Relaxed structures from a DFT study of the Pt vacancy at the 1/2⟨110⟩ 60° dislocation in Pt (Fm-3m)

They can include metastable forms and reference structures, such as a clean host or a free molecule. Learned potentials proposed many of the starting structures, and made any amorphous part.

The defect in the dipole's cell (Pt629), relaxed in PBEsol with the first 429 atoms held:
629
Lattice="42.2779 0 -0.6929 1.1936 27.1104 0.6847 0 0 8.3149" pbc="T T T"
Pt 24.826 0.915 -0.37
Pt 19.886 1.14 -0.294
Pt 26.504 3.087 -0.287
Pt 14.929 1.365 -0.198
Pt 28.166 5.28 -0.194
Pt 23.306 5.441 -0.23
Pt 25.012 7.633 -0.173
Pt 39.349 7.726 -0.17
Pt 31.406 2.979 -0.138
Pt 41.211 3.319 -0.053
Pt 33.006 5.25 -0.098
Pt 37.839 5.403 -0.083
Pt 29.799 7.508 -0.136
Pt 34.577 7.553 -0.115
Pt 26.667 9.852 -0.117
Pt 36.293 3.096 -0.031
Pt 23.578 12.271 -0.046
Pt 20.491 14.74 0.061
Pt 22.11 16.962 0.119
Pt 6.497 8.136 0.16
Pt 23.827 19.183 0.162
Pt 19.104 19.406 0.208
Pt 20.867 21.591 0.25
Pt 3.283 10.302 0.276
Pt 22.611 23.738 0.27
Pt 24.325 25.874 0.278
Pt 1.832 7.935 0.397
Pt 19.376 26.111 0.375
Pt 3.902 3.552 0.641
Pt 0.425 5.613 0.55
Pt 2.385 1.282 0.67
Pt 5.384 5.79 0.67
Pt 7.409 1.505 0.841
Pt 27.291 0.828 1.023
Pt 22.359 1.022 1.047
Pt 17.409 1.259 1.143
Pt 24.053 3.176 1.091
Pt 12.444 1.446 1.191
Pt 28.954 3.017 1.151
Pt 19.124 3.394 1.151
Pt 9.064 3.68 1.159
Pt 30.59 5.237 1.244
Pt 25.738 5.352 1.16
Pt 20.866 5.542 1.173
Pt 15.929 5.752 1.247
Pt 27.405 7.556 1.227
Pt 22.625 7.728 1.214
Pt 41.734 7.829 1.162
Pt 33.849 3.011 1.324
Pt 14.135 3.605 1.255
Pt 35.419 5.313 1.308
Pt 40.266 5.507 1.277
Pt 10.762 5.854 1.346
Pt 32.19 7.507 1.269
Pt 36.963 7.631 1.253
Pt 17.899 7.949 1.26
Pt 13.284 8.148 1.343
Pt 29.034 9.793 1.27
Pt 24.306 9.941 1.27
Pt 19.616 10.17 1.302
Pt 25.925 12.167 1.324
Pt 42.171 1.156 1.377
Pt 38.747 3.204 1.353
Pt 8.763 8.133 1.436
Pt 14.958 10.408 1.369
Pt 21.236 12.392 1.36
Pt 16.558 12.638 1.411
Pt 22.828 14.614 1.423
Pt 2.049 26.11 1.411
Pt 7.009 26.345 1.436
Pt 10.299 10.499 1.458
Pt 11.866 12.784 1.473
Pt 18.149 14.861 1.467
Pt 13.451 15.044 1.499
Pt 8.742 15.061 1.545
Pt 19.773 17.083 1.526
Pt 15.062 17.283 1.539
Pt 10.327 17.362 1.539
Pt 7.154 19.589 1.536
Pt 3.893 21.74 1.505
Pt 8.726 21.892 1.52
Pt 5.439 24.047 1.453
Pt 5.625 10.413 1.583
Pt 7.17 12.741 1.56
Pt 4.032 14.919 1.631
Pt 5.595 17.263 1.58
Pt 21.477 19.298 1.577
Pt 16.719 19.502 1.596
Pt 11.931 19.631 1.558
Pt 23.322 21.483 1.603
Pt 13.566 21.857 1.617
Pt 25.098 23.625 1.606
Pt 10.327 24.161 1.561
Pt 4.186 8.041 1.68
Pt 0.937 10.184 1.742
Pt 2.468 12.557 1.679
Pt 18.426 21.693 1.653
Pt 20.14 23.853 1.695
Pt 15.229 24.049 1.711
Pt 21.849 25.993 1.715
Pt 11.971 26.372 1.709
Pt 16.908 26.219 1.792
Pt 2.878 5.714 1.933
Pt 1.406 3.435 2.005
Pt 4.893 1.414 2.082
Pt 6.46 3.672 2.175
Pt 24.826 0.915 2.402
Pt 19.886 1.14 2.478
Pt 9.943 1.492 2.474
Pt 26.504 3.087 2.484
Pt 21.594 3.28 2.498
Pt 23.306 5.441 2.541
Pt 14.929 1.365 2.573
Pt 31.406 2.979 2.634
Pt 16.637 3.508 2.587
Pt 28.166 5.28 2.577
Pt 18.411 5.65 2.59
Pt 8.079 5.824 2.644
Pt 29.799 7.508 2.636
Pt 25.012 7.633 2.599
Pt 39.349 7.726 2.602
Pt 20.252 7.835 2.617
Pt 36.293 3.096 2.741
Pt 41.211 3.319 2.719
Pt 11.615 3.668 2.662
Pt 33.006 5.25 2.674
Pt 37.839 5.403 2.688
Pt 13.394 5.828 2.683
Pt 34.577 7.553 2.657
Pt 15.576 8.061 2.684
Pt 26.667 9.852 2.654
Pt 21.955 10.049 2.667
Pt 17.285 10.295 2.717
Pt 23.578 12.271 2.726
Pt 11.017 8.177 2.773
Pt 12.629 10.482 2.798
Pt 18.898 12.518 2.77
Pt 14.214 12.732 2.826
Pt 20.491 14.74 2.833
Pt 2.986 23.939 2.84
Pt 4.534 26.236 2.789
Pt 6.497 8.136 2.932
Pt 7.97 10.47 2.898
Pt 9.519 12.784 2.899
Pt 15.803 14.967 2.87
Pt 11.096 15.078 2.904
Pt 22.11 16.962 2.891
Pt 17.423 17.193 2.923
Pt 7.96 17.331 2.938
Pt 12.695 17.344 2.923
Pt 23.827 19.183 2.934
Pt 4.767 19.512 2.939
Pt 9.541 19.634 2.925
Pt 6.312 21.83 2.886
Pt 11.142 21.902 2.95
Pt 7.883 24.131 2.87
Pt 9.486 26.403 2.935
Pt 3.283 10.302 3.048
Pt 4.817 12.664 3.001
Pt 6.387 15.004 2.968
Pt 19.104 19.406 2.98
Pt 14.325 19.58 2.967
Pt 20.867 21.591 3.021
Pt 15.994 21.783 3.035
Pt 22.611 23.738 3.042
Pt 12.779 24.121 3.044
Pt 24.325 25.874 3.05
Pt 17.681 23.958 3.103
Pt 19.376 26.111 3.147
Pt 1.832 7.935 3.169
Pt 14.443 26.308 3.173
Pt 0.425 5.613 3.322
Pt 2.385 1.282 3.441
Pt 3.902 3.552 3.412
Pt 5.385 5.79 3.442
Pt 7.409 1.505 3.613
Pt 27.291 0.828 3.794
Pt 22.359 1.022 3.818
Pt 17.409 1.259 3.915
Pt 28.954 3.017 3.923
Pt 24.053 3.176 3.863
Pt 19.124 3.394 3.923
Pt 9.064 3.68 3.931
Pt 25.738 5.352 3.931
Pt 20.866 5.543 3.944
Pt 41.734 7.829 3.933
Pt 12.444 1.446 3.963
Pt 14.135 3.605 4.027
Pt 30.59 5.237 4.016
Pt 40.266 5.507 4.048
Pt 15.929 5.752 4.018
Pt 32.19 7.507 4.04
Pt 27.405 7.556 3.998
Pt 36.963 7.631 4.025
Pt 22.625 7.728 3.986
Pt 17.9 7.949 4.032
Pt 29.034 9.793 4.042
Pt 24.306 9.941 4.042
Pt 42.171 1.156 4.149
Pt 33.849 3.011 4.096
Pt 38.747 3.204 4.125
Pt 35.419 5.313 4.079
Pt 10.763 5.854 4.118
Pt 13.284 8.148 4.114
Pt 19.616 10.17 4.074
Pt 14.958 10.408 4.14
Pt 25.925 12.167 4.095
Pt 21.236 12.392 4.132
Pt 8.763 8.133 4.208
Pt 10.299 10.499 4.23
Pt 16.558 12.638 4.183
Pt 11.866 12.784 4.245
Pt 22.828 14.614 4.195
Pt 18.149 14.861 4.239
Pt 5.439 24.047 4.225
Pt 2.049 26.11 4.182
Pt 7.009 26.345 4.208
Pt 7.17 12.741 4.331
Pt 13.451 15.044 4.271
Pt 8.742 15.061 4.316
Pt 19.773 17.083 4.298
Pt 15.062 17.283 4.311
Pt 10.327 17.362 4.311
Pt 21.477 19.298 4.349
Pt 7.153 19.589 4.308
Pt 11.931 19.631 4.33
Pt 3.893 21.74 4.277
Pt 8.726 21.892 4.292
Pt 10.327 24.161 4.332
Pt 5.625 10.413 4.355
Pt 2.468 12.557 4.45
Pt 4.032 14.919 4.403
Pt 5.595 17.263 4.352
Pt 16.719 19.502 4.367
Pt 23.322 21.483 4.375
Pt 18.426 21.693 4.425
Pt 13.566 21.857 4.389
Pt 25.097 23.625 4.377
Pt 4.186 8.041 4.452
Pt 0.937 10.184 4.514
Pt 20.14 23.853 4.467
Pt 15.229 24.049 4.482
Pt 21.849 25.992 4.487
Pt 11.971 26.372 4.48
Pt 16.908 26.219 4.564
Pt 2.878 5.714 4.705
Pt 1.406 3.435 4.777
Pt 4.894 1.414 4.854
Pt 6.46 3.672 4.947
Pt 24.826 0.915 5.174
Pt 19.886 1.14 5.25
Pt 9.943 1.492 5.246
Pt 14.929 1.365 5.345
Pt 26.504 3.087 5.256
Pt 21.594 3.28 5.27
Pt 28.166 5.28 5.349
Pt 23.306 5.441 5.313
Pt 31.406 2.979 5.406
Pt 16.638 3.508 5.359
Pt 11.615 3.668 5.433
Pt 33.006 5.25 5.445
Pt 18.412 5.65 5.362
Pt 8.079 5.824 5.416
Pt 29.799 7.508 5.408
Pt 25.012 7.633 5.37
Pt 34.577 7.553 5.428
Pt 39.349 7.726 5.373
Pt 20.252 7.835 5.389
Pt 26.667 9.852 5.426
Pt 21.955 10.049 5.439
Pt 36.293 3.096 5.513
Pt 41.211 3.319 5.491
Pt 37.839 5.403 5.46
Pt 13.394 5.828 5.455
Pt 15.576 8.061 5.456
Pt 11.017 8.177 5.545
Pt 17.285 10.295 5.489
Pt 23.578 12.271 5.498
Pt 18.898 12.518 5.542
Pt 12.629 10.482 5.569
Pt 14.214 12.732 5.597
Pt 20.491 14.74 5.604
Pt 15.803 14.967 5.641
Pt 2.986 23.939 5.612
Pt 7.883 24.131 5.642
Pt 4.534 26.236 5.56
Pt 6.497 8.136 5.703
Pt 7.97 10.47 5.67
Pt 9.519 12.784 5.67
Pt 6.387 15.004 5.739
Pt 11.096 15.078 5.675
Pt 22.11 16.962 5.663
Pt 17.423 17.193 5.695
Pt 7.96 17.331 5.71
Pt 12.695 17.344 5.695
Pt 23.827 19.183 5.705
Pt 4.767 19.512 5.711
Pt 9.541 19.634 5.697
Pt 14.325 19.58 5.739
Pt 6.312 21.83 5.658
Pt 11.142 21.902 5.722
Pt 9.486 26.403 5.706
Pt 3.283 10.302 5.819
Pt 4.817 12.664 5.772
Pt 19.104 19.406 5.751
Pt 20.867 21.591 5.793
Pt 15.994 21.783 5.807
Pt 22.61 23.738 5.813
Pt 12.779 24.121 5.815
Pt 24.325 25.874 5.822
Pt 1.832 7.935 5.94
Pt 17.68 23.958 5.875
Pt 19.376 26.111 5.919
Pt 14.443 26.308 5.944
Pt 0.425 5.613 6.093
Pt 2.385 1.282 6.213
Pt 3.902 3.552 6.184
Pt 5.385 5.79 6.213
Pt 7.409 1.505 6.384
Pt 27.291 0.828 6.566
Pt 22.359 1.022 6.59
Pt 24.053 3.176 6.634
Pt 17.409 1.259 6.687
Pt 12.444 1.446 6.735
Pt 28.954 3.017 6.695
Pt 19.124 3.394 6.695
Pt 9.064 3.68 6.702
Pt 25.738 5.352 6.703
Pt 20.866 5.543 6.716
Pt 41.734 7.829 6.705
Pt 14.135 3.605 6.798
Pt 30.59 5.237 6.788
Pt 40.266 5.507 6.82
Pt 15.929 5.752 6.79
Pt 32.19 7.507 6.812
Pt 27.405 7.556 6.77
Pt 36.963 7.631 6.797
Pt 22.625 7.728 6.758
Pt 17.9 7.949 6.803
Pt 29.034 9.793 6.814
Pt 24.306 9.941 6.814
Pt 19.616 10.17 6.846
Pt 42.171 1.156 6.921
Pt 33.849 3.011 6.867
Pt 38.747 3.204 6.897
Pt 35.419 5.313 6.851
Pt 10.762 5.854 6.889
Pt 13.284 8.148 6.886
Pt 14.958 10.408 6.912
Pt 25.925 12.167 6.867
Pt 21.236 12.392 6.904
Pt 8.763 8.133 6.98
Pt 10.299 10.499 7.002
Pt 16.558 12.638 6.954
Pt 11.866 12.784 7.017
Pt 22.828 14.614 6.966
Pt 18.149 14.861 7.011
Pt 13.451 15.044 7.042
Pt 3.893 21.74 7.048
Pt 5.439 24.047 6.996
Pt 2.049 26.11 6.954
Pt 7.009 26.345 6.979
Pt 5.625 10.413 7.126
Pt 7.17 12.741 7.103
Pt 8.742 15.061 7.088
Pt 19.773 17.083 7.07
Pt 5.595 17.263 7.123
Pt 15.062 17.283 7.083
Pt 10.327 17.362 7.083
Pt 21.477 19.298 7.12
Pt 16.719 19.502 7.139
Pt 7.153 19.589 7.08
Pt 11.931 19.631 7.101
Pt 23.322 21.483 7.147
Pt 8.726 21.892 7.063
Pt 25.097 23.625 7.149
Pt 10.327 24.161 7.104
Pt 4.186 8.041 7.224
Pt 2.468 12.557 7.222
Pt 4.032 14.919 7.174
Pt 18.426 21.693 7.196
Pt 13.566 21.857 7.16
Pt 20.14 23.853 7.239
Pt 0.937 10.184 7.286
Pt 15.229 24.049 7.254
Pt 21.849 25.992 7.259
Pt 16.908 26.219 7.336
Pt 11.971 26.372 7.252
Pt 1.406 3.435 7.549
Pt 2.878 5.714 7.477
Pt 4.893 1.414 7.625
Pt 6.46 3.672 7.718
Pt 9.943 1.492 8.018
Pt 21.594 3.28 8.042
Pt 16.637 3.508 8.131
Pt 18.411 5.65 8.134
Pt 11.615 3.668 8.205
Pt 8.079 5.824 8.187
Pt 13.393 5.828 8.227
Pt 20.252 7.835 8.16
Pt 15.576 8.061 8.227
Pt 21.955 10.049 8.211
Pt 11.017 8.177 8.317
Pt 17.285 10.295 8.261
Pt 12.629 10.482 8.341
Pt 18.898 12.518 8.314
Pt 4.533 26.236 8.332
Pt 7.97 10.47 8.442
Pt 14.214 12.732 8.369
Pt 9.519 12.784 8.442
Pt 15.803 14.967 8.413
Pt 11.096 15.078 8.447
Pt 6.312 21.83 8.429
Pt 2.986 23.939 8.384
Pt 7.883 24.131 8.414
Pt 4.817 12.664 8.544
Pt 6.387 15.004 8.511
Pt 17.423 17.193 8.467
Pt 7.96 17.331 8.482
Pt 12.695 17.344 8.467
Pt 4.767 19.512 8.483
Pt 9.541 19.634 8.468
Pt 14.325 19.58 8.511
Pt 11.142 21.902 8.493
Pt 9.485 26.403 8.478
Pt 15.994 21.783 8.578
Pt 17.68 23.958 8.647
Pt 12.779 24.121 8.587
Pt 14.443 26.308 8.716
Pt 29.765 0.766 -0.283
Pt 40.859 10.078 -0.265
Pt 42.398 12.446 -0.336
Pt 39.254 14.607 -0.263
Pt 36.136 9.887 -0.16
Pt 37.696 12.243 -0.214
Pt 31.404 9.777 -0.116
Pt 28.278 12.095 -0.075
Pt 32.992 12.083 -0.121
Pt 34.56 14.431 -0.139
Pt 34.723 0.791 -0.015
Pt 39.68 1.029 0.011
Pt 29.864 14.355 -0.046
Pt 25.17 14.5 0.013
Pt 31.445 16.641 -0.034
Pt 33.028 18.992 -0.021
Pt 26.778 16.733 0.059
Pt 28.476 18.988 0.082
Pt 30.947 21.275 0.09
Pt 25.804 21.379 0.177
Pt 27.598 23.531 0.173
Pt 29.291 25.692 0.237
Pt 32.66 23.453 0.27
Pt 34.323 25.62 0.585
Pt 36.304 21.332 0.742
Pt 39.336 25.853 0.749
Pt 37.81 23.574 0.781
Pt 42.791 23.823 0.775
Pt 41.289 21.529 0.855
Pt 39.854 19.216 0.976
Pt 40.048 12.339 1.112
Pt 41.604 14.709 1.056
Pt 38.416 16.873 1.117
Pt 38.498 9.975 1.181
Pt 35.344 12.146 1.224
Pt 36.909 14.49 1.193
Pt 35.242 18.978 1.206
Pt 32.251 0.735 1.262
Pt 33.772 9.814 1.255
Pt 30.634 12.061 1.292
Pt 32.213 14.358 1.299
Pt 33.764 16.676 1.297
Pt 37.198 0.904 1.404
Pt 27.516 14.407 1.372
Pt 29.108 16.658 1.403
Pt 30.746 18.956 1.437
Pt 24.447 16.843 1.479
Pt 26.179 19.076 1.521
Pt 28.336 21.305 1.516
Pt 33.631 21.291 1.536
Pt 30.117 23.471 1.543
Pt 2.373 19.421 1.581
Pt 26.805 25.771 1.623
Pt 0.863 17.075 1.673
Pt 31.795 25.646 1.727
Pt 35.266 23.449 2.027
Pt 36.836 25.72 2.111
Pt 41.836 25.985 2.121
Pt 38.846 21.423 2.248
Pt 40.318 23.704 2.183
Pt 42.255 19.32 2.312
Pt 42.397 12.445 2.436
Pt 40.776 16.967 2.428
Pt 29.765 0.766 2.488
Pt 40.859 10.077 2.507
Pt 39.256 14.599 2.506
Pt 37.526 19.106 2.472
Pt 36.135 9.879 2.613
Pt 37.697 12.226 2.56
Pt 34.559 14.407 2.637
Pt 36.098 16.738 2.612
Pt 31.404 9.78 2.655
Pt 28.279 12.095 2.696
Pt 32.99 12.084 2.651
Pt 29.865 14.355 2.727
Pt 31.436 16.643 2.747
Pt 34.723 0.793 2.757
Pt 39.682 1.03 2.784
Pt 25.17 14.5 2.784
Pt 26.778 16.733 2.832
Pt 33.021 18.989 2.762
Pt 28.496 18.993 2.871
Pt 30.957 21.278 2.861
Pt 25.805 21.381 2.949
Pt 1.46 21.64 2.907
Pt 27.6 23.531 2.944
Pt 3.227 17.176 3.005
Pt 32.672 23.449 3.039
Pt 29.292 25.694 3.008
Pt 1.677 14.817 3.073
Pt 34.329 25.625 3.359
Pt 36.345 21.328 3.528
Pt 42.795 23.825 3.55
Pt 39.341 25.855 3.524
Pt 41.3 21.533 3.633
Pt 37.823 23.578 3.554
Pt 41.604 14.709 3.827
Pt 39.894 19.213 3.76
Pt 40.048 12.336 3.886
Pt 38.432 16.85 3.905
Pt 32.252 0.733 4.035
Pt 33.772 9.815 4.028
Pt 38.498 9.974 3.953
Pt 35.343 12.147 4
Pt 36.909 14.486 3.961
Pt 30.634 12.062 4.064
Pt 27.515 14.407 4.143
Pt 32.214 14.363 4.074
Pt 33.762 16.693 4.084
Pt 35.249 18.999 4.086
Pt 37.193 0.901 4.176
Pt 29.113 16.659 4.18
Pt 30.793 18.963 4.225
Pt 24.446 16.842 4.251
Pt 26.173 19.073 4.282
Pt 2.371 19.421 4.349
Pt 28.336 21.309 4.291
Pt 33.634 21.285 4.315
Pt 30.12 23.474 4.311
Pt 0.861 17.075 4.443
Pt 26.805 25.771 4.395
Pt 31.795 25.648 4.495
Pt 35.269 23.431 4.805
Pt 36.829 25.713 4.883
Pt 41.832 25.982 4.894
Pt 38.816 21.41 5.027
Pt 40.303 23.695 4.958
Pt 42.266 19.319 5.093
Pt 42.398 12.446 5.207
Pt 40.782 16.97 5.205
Pt 29.765 0.767 5.26
Pt 40.859 10.077 5.279
Pt 37.696 12.239 5.336
Pt 39.256 14.6 5.28
Pt 37.522 19.092 5.261
Pt 31.404 9.778 5.426
Pt 36.136 9.886 5.386
Pt 32.991 12.086 5.422
Pt 34.561 14.433 5.411
Pt 36.085 16.795 5.405
Pt 34.721 0.79 5.53
Pt 28.278 12.094 5.468
Pt 29.864 14.355 5.497
Pt 31.455 16.646 5.523
Pt 39.671 1.022 5.555
Pt 25.171 14.5 5.556
Pt 26.78 16.733 5.603
Pt 28.479 18.99 5.632
Pt 33.138 19.011 5.632
Pt 30.939 21.282 5.634
Pt 25.802 21.379 5.72
Pt 1.46 21.639 5.681
Pt 27.598 23.532 5.716
Pt 1.677 14.817 5.844
Pt 3.227 17.176 5.775
Pt 32.664 23.454 5.805
Pt 29.292 25.693 5.779
Pt 34.324 25.619 6.131
Pt 36.222 21.214 6.298
Pt 37.781 23.546 6.329
Pt 42.786 23.822 6.321
Pt 39.32 25.838 6.295
Pt 41.282 21.527 6.402
Pt 39.868 19.213 6.544
Pt 41.604 14.71 6.599
Pt 38.498 9.978 6.725
Pt 40.049 12.34 6.657
Pt 36.905 14.522 6.733
Pt 38.428 16.87 6.68
Pt 32.251 0.732 6.806
Pt 33.772 9.815 6.799
Pt 30.634 12.059 6.836
Pt 35.344 12.16 6.77
Pt 32.21 14.352 6.843
Pt 33.79 16.723 6.848
Pt 37.192 0.899 6.947
Pt 27.516 14.407 6.916
Pt 29.114 16.659 6.946
Pt 24.447 16.841 7.022
Pt 30.771 18.956 6.963
Pt 26.167 19.073 7.057
Pt 2.376 19.421 7.124
Pt 28.332 21.307 7.061
Pt 33.577 21.278 7.08
Pt 30.116 23.473 7.085
Pt 0.864 17.074 7.216
Pt 26.805 25.77 7.166
Pt 31.791 25.647 7.269
Pt 35.245 23.416 7.56
Pt 40.299 23.693 7.726
Pt 36.821 25.706 7.654
Pt 41.828 25.981 7.664
Pt 38.802 21.408 7.789
Pt 37.384 19.132 7.928
Pt 42.26 19.319 7.86
Pt 40.782 16.971 7.978
Pt 36.082 16.789 8.124
Pt 3.228 17.176 8.548
Pt 1.456 21.639 8.45
Pt 1.677 14.817 8.616
